[ωB97M-V//r2SCAN+rVV10] zinc blende ZnS(110), unpassivated, etch step *Zn + *SH + HCl(g) → *Zn-Cl + H2S(g) (HCl turning SH into H2S; once the site has reacted with 1 HCl), 1.22 nm^2 surface supercell (remark: not checked against measurements; a barrierless path may exist; the product is barely a minimum): barrier for the reverse step, starting from the adsorbed products = 0.10 eV
[DFT (r2SCAN)] am-Ga2O3, Ga atom (bonded to 4 O; 3.68 Å from the defect) at an O vacancy holding one H (charge +1; as H on metal; the missing O was bonded to 3 Ga; nearest metals Ga at 1.8 Å, Ga at 2.1 Å, Ga at 2.4 Å, Ga at 3.2 Å and Ga at 3.5 Å) (remark: such values missed their lab check; a learned potential made the glass): ⁷¹Ga quadrupole coupling constant (C_Q) = -24.3 MHz, asymmetry parameter of the nuclear quadrupole interaction = 0.35
[PBE0-D3(BJ) on a saddle from the learned potential OrbMol-v2] gas-phase protolysis Cu(hfac)(cod) + HCl → Cu(cod)Cl + Hhfac, Hhfac: hexafluoroacetylacetone (enol), cod: 1,5-cyclooctadiene, hfac: hexafluoroacetylacetonate (remark: not checked against measurements; DFT didn't confirm this saddle): relative electronic energy ΔE of the singlet TS (separated reactants as zero) = -1.4 kJ/mol
[harmonic transition-state theory on RPBE//rev-vdW-DF2] Hf(NH)F2(a) → Hf(NH)F(a) + F(a) on HfN(100)-Hf/N: decadic logarithm of the forward rate coefficient in s⁻¹ at 200 °C = 0.6, decadic logarithm of the forward rate coefficient in s⁻¹ at 300 °C = 2.6, decadic logarithm of the forward rate coefficient in s⁻¹ at 400 °C = 4.0, log10 of the backward rate constant in site⁻¹ s⁻¹ at 300 °C and unit coverages = 4.0
[rev-vdW-DF2] AlH(dmap)* dissociation to AlH* + dmap* on Ni(111), dmap: 1-dimethylamino-2-propoxide (remark: this method missed its lab check; DFT didn't follow the whole path): activation barrier relative to the adsorbed reactant = 0.42 eV
[DFT (r2SCAN)] H/Si0.5Ge0.5(100)-(2×1) (1 H per dimer atom) + HF (2.4 nm⁻²), recoil ejection of H from the surface, primary knock-on atom H, 1.66 Å deeper than the outermost atom, 1 H–Ge bond to the slab, directed along the normal toward vacuum, 1.22 nm² cell, 0 K (remark: not checked against measurements): single-point removal energy of neutral H with no geometry optimization = 3.19 eV
[ωB97M-V//ωB97X-D3(BJ)] gas-phase dissociation As(OH)(OiPr)2⁻ (in loosely held pieces) → As(OH)(OiPr)⁻ + OiPr (remark: not checked against measurements): dissociation energy (T = 0 K) = 2.89 eV
[transition-state theory with Eckart tunneling on r2SCAN-D4//ωB97X-D3(BJ)] the gas-phase protolysis MoOF4 + CH3CH(CH3)OH → MoO(CH3CH(CH3)O)F3 + HF (remark: the same calculation in ωB97M-V missed its lab check on rates): log₁₀ of the rate coefficient in cm³ molecule⁻¹ s⁻¹ at 100 °C in the high-pressure limit = -14.3, log₁₀ of the rate coefficient in cm³ molecule⁻¹ s⁻¹ at 200 °C in the high-pressure limit = -14.4, log₁₀ of the rate coefficient in cm³ molecule⁻¹ s⁻¹ at 300 °C in the high-pressure limit = -14.5, log₁₀ of the rate coefficient in cm³ molecule⁻¹ s⁻¹ at 400 °C in the high-pressure limit = -14.6
[PBE0-D3(BJ)/SMD//B3LYP-D4] F⁻-mediated splitting of GeH2(SiH3)-SiH3 (SiGe model cluster) at its Ge–Si bond under aqueous conditions, 6 extra explicit H2O, [etchant] = 1 M, direct route, no adduct (remark: this method missed its lab check): G(reactant complex) − G(separated reactants) at 25 °C = 19.0 kJ/mol, ΔG_rel of the first intermediate vs. separated reactants, bond broken and new group bonded to the center, 25 °C = 163.0 kJ/mol, second-intermediate free energy referenced to the free reactants (bond broken, entering group bonded to the centre, 25 °C) = 162.9 kJ/mol, free energy of the H-transfer transition state TS3 relative to the isolated reactants at 25 °C = 162.6 kJ/mol, Gibbs energy ΔG of the post-reactive complex relative to the reactants at infinite separation (25 °C) = 64.3 kJ/mol
[DFT (r2SCAN)] a-GaZnO (Ga:Zn = 1:1), Ga atom (bonded to 5 O; 3.26 Å from the defect) at interstitial H (charge -1; as H on metal; nearest metals Zn at 1.7 Å, Zn at 1.7 Å, Zn at 3.2 Å, Ga at 3.3 Å and Ga at 3.3 Å) (remark: such values missed their lab check; a learned potential made the glass; usually not the lowest form at this charge): ⁷¹Ga quadrupole coupling constant (C_Q) = -13.6 MHz, asymmetry parameter of the nuclear quadrupole interaction = 0.38
[r2SCAN+rVV10] amorphous GeSe2, reaction Ge-Se + HCl → Ge-Cl + H-Se of one molecule with one Ge-Se bond, at one 2.35 Å bond picked as typical, with the attacked Ge bonded to 4 Se, and the leaving Se to 2 Ge at an angle of 107° to the bond, with the molecule beside it, before it reacts (remark: a learned potential made the glass): Ge(attacked)–Se(leaving) distance = 2.36 Å, distance of the molecule's chlorine atom from the attacked germanium atom = 4.10 Å, distance of the transferred hydrogen atom from the molecule's chlorine atom = 1.32 Å, distance between the leaving Se and the transferred H = 5.38 Å
[RPBE+D4] Ge at the coincidence interface of Cu(111) with two sheets of graphene, one solute atom per 0.66 nm², matched at 12:13 surface cells, rotated by 16.1°, graphene strained by -1.5% and -1.5% (remark: the same calculation in r2SCAN missed its lab check; an idealized interface, with no sites tried inside the graphene; its dispersion energy is unsure; its electronic state is unsure): Rice-Wang strengthening energy per solute atom (negative if embrittling) with the solute on the graphene fracture surface = 4.01 eV
[transition-state theory on r2SCAN+rVV10] otherwise pristine mixed-dimer GaP(001)(2×4), reaction C2H5* + H* → C2H6(g) (recombinative desorption) at the two atoms of one dimer (Ga-C2H5 and P-H), slab area 2.36 nm² per cell (remark: this method missed its lab check on barriers; a higher saddle may lie on the way; the surface rearranged as it relaxed): log₁₀ k at 400 °C (barrier crossing, k in s⁻¹) = 1.9, log₁₀ k at 550 °C (barrier crossing, k in s⁻¹) = 3.9, log₁₀ k at 700 °C (barrier crossing, k in s⁻¹) = 5.3
[HSE06 on r2SCAN geometries] a-InZnO (In:Zn = 2:1), O atom (bonded to 2 In and 2 Zn; 2.74 Å from the defect) at an O vacancy with one H 4.4 Å away (charge -1; as H on metal; the missing O was bonded to 2 In and 2 Zn; the metals nearest to the vacant site are In at 1.8 Å, In at 2.0 Å, Zn at 2.2 Å, Zn at 3.2 Å and In at 3.5 Å) (remark: such values missed their lab check; a learned potential made the glass; the structure isn't a minimum in HSE06; it may ionize in a larger cell; metals trap two of the electrons, and in HSE06 such forms are almost never as stable as charge +1): nuclear quadrupole coupling constant C_Q of ¹⁷O = -1.74 MHz
[LAK on r2SCAN geometries] ZnO (space group P6_3mc) doped with 5.9×10²⁰ cm⁻³ of Bi replacing 1.39% of the Zn atoms, periodic neutral impurities, r2SCAN lattice of the undoped host, spin-orbit coupling neglected (remark: not checked against measurements): dopant-induced energy shift of the lowest-lying state split from the valence-band edge = -0.258 eV, spectral weight of the lowest VBM-derived level = 12 %, dopant-induced energy shift of the second-lowest-lying state split from the valence-band edge = 0.029 eV, spectral weight of the second-lowest sublevel of the split valence band edge = 83 %
[HSE06 (partly with r2SCAN force constants) + T-matrix] beta-Si3N4, Fe incorporated on the Si sublattice, defect charge -2, spin magnetic moment 4 μ_B (remark: not checked against measurements; the defect's scattering is probably a little low; a charged defect's resonance can depend on the cell's size; leaves out scattering by the defect's spin or reorientation; this method makes the pure crystal's conductivity far too high): lowest phonon scattering resonance frequency (sharp or broad) from phase-shift analysis = 3.9 THz